Calculations on Ca3Pd3Pt (#63) with DFT (r2SCAN) yield a CIELAB lightness L* of 76, a color coordinate a* of 2, a colour coordinate b* of 3 and a chroma (C*_ab) of 3. Calculations on Pd3InSb2 (#11) with DFT (r2SCAN) yield a CIELAB lightness L* of 82, a color coordinate a* of 0.00, a colour coordinate b* of 4 and a chroma (C*_ab) of 4.